hydroxylated (001) face of monoclinic-phase HfO2 bearing 7.6 bridging OH groups per square nanometer, F atom (bonded to Si, and to Hf of the surface) of intact adsorbed SiF4, coverage 0.95 per nm² by r2SCAN ΔSCF on r2SCAN+rVV10 geometries (remark: not checked against measurements) -> core-level F 1s binding-energy shift (relative to F bonded to Si in gaseous SiF4) -3.88 eV, initial-state part of the F 1s shift (relative to F bonded to Si in gaseous SiF4) -1.56 eV, final-state (screening) part of the F 1s shift (relative to F bonded to Si in gaseous SiF4) -2.32 eV